Simulation summary

GW (G0W0 from HSE06) gives rubidium calcium hydride (RbCaH3) in Pm-3m a calculated minimum direct energy gap of 6.394 eV.
GLLB-SC gives half-Heusler PtTiGe (biaxially strained by +0.8% in the (001) plane) a calculated minimum direct energy gap of 2.237 eV.
HSE06 hybrid DFT predicts that BiRuNb in F-43m has a calculated minimum direct energy gap of 2.241 eV, a hole effective mass (harmonic mean over directions) of 0.588 m_0, a Hill shear modulus of 60.02 GPa, an E_Hill of 161.6 GPa, a C11 of 272.9 GPa and a C12 of 126.6 GPa.
HSE06 hybrid DFT predicts that InAl3S6 in R3 has a calculated minimum direct energy gap of 3.395 eV.
GW (G0W0 from r2SCAN) gives Pb2MgSe2Te in Immm a calculated minimum direct energy gap of 1.850 eV.
GW (G0W0 from r2SCAN) gives Al6PAs5 in P-4m2 (P = 3 GPa) a calculated minimum direct energy gap of 2.190 eV.
DD-RSH-CAM+SOC gives Cd4SeTe3 in Pmm2 a calculated minimum direct energy gap of 1.404 eV.
rMS-RPBEl predicts that Al2Cs2As2S in C2/m (P = 4 GPa) has a calculated minimum direct energy gap of 2.051 eV.
HSE06 hybrid DFT gives Ga5As2Sb3 in I-4m2 a calculated minimum direct energy gap of 0.797 eV.
evGW0@r2SCAN predicts that ZnCd3Te4 in P-4m2 has a calculated minimum direct energy gap of 1.818 eV.
HSE06 hybrid DFT predicts that ScAg2BO4 in I-4 has a calculated minimum direct energy gap of 2.943 eV.
HSE12s predicts that AlInPSb in Pmm2 has a calculated minimum direct energy gap of 0.931 eV.
MS-PBEl predicts that Ag2Cu2TiTe4 in I-42m has a calculated minimum direct energy gap of 1.196 eV.
r2SCAN0+SOC gives In3Al2Sb2As3 in R3m (+2% uniaxial strain along [1-100], other dimensions held) a calculated minimum direct energy gap of 0.802 eV, an elastic strain energy of 3.978 meV atom⁻¹ and a longitudinal stress in uniaxial tension (+) or compression (−) of 2.220 GPa.
HSEsol predicts that α-GeTe in R3m (+5.4% shear strain between [11-20] and [1-100]) has a calculated minimum direct energy gap of 1.031 eV.
HSE03 predicts that Zr2SSe3 in C2/m has a calculated minimum direct energy gap of 0.944 eV.